First-principles data

With DFT-r2SCAN, we obtain for Nb$_4$Pt$_5$Sn$_5$ (space group I-4) an atomic volume of 21.6 Å³/atom.